Simulation summary

- nitrided SiO2 layer on the basal faces of 4H-SiC, Si atom (bonded to 4 O at 1.61 to 1.75 Å; 2.5 Å from the defect's centre; 4.6 Å into the amorphous SiO2 from the interface at the Si face (0001) of 4H-SiC) at an O vacancy (charge +1; spin moment 1 μB; 5.4 Å into the amorphous SiO2 from the interface at the C face (000-1) of 4H-SiC) in a stack: HSE06 (remark: one small model of the interface; the carrier is trapped on other atoms nearby) intrinsic-atomic-orbital (IAO) charge of Si (ground state) 1.85 e